r²SCAN run on Hf₂TiW₃C₂ (space group P3m1), +0.75% (0001) biaxial strain finished: relative change in the (0001) interplanar spacing = -0.509 %
r²SCAN run on PdPt₂Si₄ (space group R3̄m), -0.8% (0001) biaxial strain finished: relative change in the (0001) interplanar spacing = 0.488 %
r²SCAN run on W₂CoAl₃ (space group R3̄m), -1.5% (0001) biaxial strain finished: relative change in the (0001) interplanar spacing = 0.757 %
HSE06+D3 run on Al6Se5S (space group P3m1), -3% biaxial strain in the (0001) plane finished: relative change in the (0001) interplanar spacing = 1.524 %
r²SCAN run on ZnPbTi₄N₂ (space group P6̄m2), -0.8% (0001) biaxial strain finished: relative change in the (0001) interplanar spacing = 0.727 %
r²SCAN run on Au₄Ga₃Bi₃ (space group P3m1), -0.5% (0001) biaxial strain finished: relative change in the (0001) interplanar spacing = 0.631 %
r2SCAN+D3(BJ) run on Sn₂S₃Se (space group P3m1), +3% (0001) biaxial strain finished: relative change in the (0001) interplanar spacing = -2.423 %
PBEsol run on CdZnS₂ (space group P3m1), +2% (0001) biaxial strain finished: relative change in the (0001) interplanar spacing = -1.476 %
HSE06 run on RaPtCl₆ (space group R3̄m), -0.75% (0001) biaxial strain finished: relative change in the (0001) interplanar spacing = 0.382 %
r²SCAN run on MoAu₅ (space group P6̄2m), -1% (0001) biaxial strain finished: relative change in the (0001) interplanar spacing = 0.988 %
r²SCAN run on Ir₂CoPdSi₂ (space group P3m1), -3% (0001) biaxial strain finished: relative change in the (0001) interplanar spacing = 4.989 %
PBEsol run on ZrSiC₂ (space group P3m1), +2% (0001) biaxial strain finished: relative change in the (0001) interplanar spacing = -1.266 %
PBEsol run on CdZnTe₂ (space group R3m), -2% (0001) biaxial strain finished: relative change in the (0001) interplanar spacing = 1.458 %
r2SCAN+D3(BJ) run on WTiS₂Se₂ (space group P6̄m2), -1.2% (0001) biaxial strain finished: relative change in the (0001) interplanar spacing = 0.517 %
r²SCAN run on In₄GaP₄Bi (space group R3m), -1% (0001) biaxial strain finished: relative change in the (0001) interplanar spacing = 0.716 %
HSE06+D3 run on Ti₃PtS₈ (space group R3̄m), +4.5% (0001) biaxial strain finished: relative change in the (0001) interplanar spacing = -2.499 %